Tl2ZnF4 [#139] by HLE16 → average ε_∞ 2.558, zero-frequency electronic refractive index (directional average) 1.599, Δn (n_e − n_o) -0.011
CsRb3Sr4Sb4 [I4mm] by GGA-PBEsol (remark: doubtful) → average ε_∞ 6.283, zero-frequency electronic refractive index (directional average) 2.506
Sr6HfO8 [#225] by GGA-PBEsol → average ε_∞ 3.663, zero-frequency electronic refractive index (directional average) 1.914, Δn (n_e − n_o) 0.000
Mg2ZnBN3 [#194] by GGA-PBEsol (remark: doubtful) → average ε_∞ 4.926, zero-frequency electronic refractive index (directional average) 2.220
SrCaCdP2 [#36] by GGA-PBEsol (remark: doubtful) → average ε_∞ 9.740, zero-frequency electronic refractive index (directional average) 3.121
SrZrSbAsO8 [Cm] by GGA-PBEsol → average ε_∞ 3.555, zero-frequency electronic refractive index (directional average) 1.885
CaZn7O8 [#156] by GGA-PBEsol (remark: doubtful) → average ε_∞ 4.971, zero-frequency electronic refractive index (directional average) 2.229
Lu2Si2O7 (lutetium pyrosilicate) [#96] by r²SCAN → average ε_∞ 3.289, zero-frequency electronic refractive index (directional average) 1.813, Δn (n_e − n_o) -0.014; vs expt.: Lu2Si2O7 (C2/m): refractive index = 1.74 (Ce-doped)
LiAgAlGaS4 [I-4] by GGA-PBEsol → average ε_∞ 5.629, zero-frequency electronic refractive index (directional average) 2.373, Δn (n_e − n_o) 0.003
Na2PbGeCl6 [#146] by GGA-PBEsol (remark: doubtful) → average ε_∞ 3.917, zero-frequency electronic refractive index (directional average) 1.979
ordered MgSe0.75S0.25 [#221] by GGA-PBEsol → average ε_∞ 6.319, zero-frequency electronic refractive index (directional average) 2.514, Δn (n_e − n_o) 0.000
Ca2AuO2Br [#166] by LDA → average ε_∞ 4.359, zero-frequency electronic refractive index (directional average) 2.088, Δn (n_e − n_o) -0.039
Mg2Sn2GeO8 [C2] by AK13 → average ε_∞ 3.110, zero-frequency electronic refractive index (directional average) 1.764
Fr3Ag3Sb2 [#166] by GGA-PBEsol (remark: doubtful) → average ε_∞ 8.103, zero-frequency electronic refractive index (directional average) 2.847
SrHOI [#12] by GGA-PBEsol → average ε_∞ 3.453, zero-frequency electronic refractive index (directional average) 1.858
Ag6AsPS6 [#146] by GGA-PBEsol → average ε_∞ 9.244, zero-frequency electronic refractive index (directional average) 3.040
Li2PbGeS3Se [#8] by LDA → average ε_∞ 8.448, zero-frequency electronic refractive index (directional average) 2.906
IrPTe [#198] by SG4 → average ε_∞ 17.93, zero-frequency electronic refractive index (directional average) 4.234, Δn (n_e − n_o) 0.000
K3CdH5 [#140] by GGA-PBEsol → average ε_∞ 3.200, zero-frequency electronic refractive index (directional average) 1.789, Δn (n_e − n_o) 0.025
ordered Mg0.25Zn0.75Se0.5Te0.25S0.25 [#8] by GGA-PBEsol (remark: doubtful) → average ε_∞ 6.895, zero-frequency electronic refractive index (directional average) 2.626
YHBrI [#186] by LDA → average ε_∞ 5.032, zero-frequency electronic refractive index (directional average) 2.243, Δn (n_e − n_o) -0.345
NaZnCdInS4 [Cm] by GGA-PBEsol (remark: doubtful) → average ε_∞ 5.643, zero-frequency electronic refractive index (directional average) 2.376
LiAgGa2S4 [#82] by GGA-PBEsol → average ε_∞ 6.130, zero-frequency electronic refractive index (directional average) 2.476
CaMg2CdTeSe3 [Immm] by GGA-PBEsol (remark: doubtful) → average ε_∞ 8.274, zero-frequency electronic refractive index (directional average) 2.877
NaAg3ZrS4 [P-43m] by GGA-PBEsol → average ε_∞ 5.399, zero-frequency electronic refractive index (directional average) 2.324, Δn (n_e − n_o) 0.000
MgZn5GeO8 [#71] by GGA-PBEsol → average ε_∞ 4.401, zero-frequency electronic refractive index (directional average) 2.098
Ba2Sr2S3O [I4/mmm] by GGA-PBEsol → average ε_∞ 4.821, zero-frequency electronic refractive index (directional average) 2.196
K3Cl2I [#164] by HLE16 → average ε_∞ 2.074, zero-frequency electronic refractive index (directional average) 1.440, Δn (n_e − n_o) -0.008
Ag2SiTe3 [#14] by EV93 (remark: doubtful) → average ε_∞ 10.99, zero-frequency electronic refractive index (directional average) 3.314
ordered Sn1.5Si1.5N4 [#9] by GGA-PBEsol → average ε_∞ 5.456, zero-frequency electronic refractive index (directional average) 2.336
RbNa2H3 [#71] by SOGGA → average ε_∞ 3.131, zero-frequency electronic refractive index (directional average) 1.770
Mg3Lu2ScN3O3 [#12] by HLE16 → average ε_∞ 5.423, zero-frequency electronic refractive index (directional average) 2.329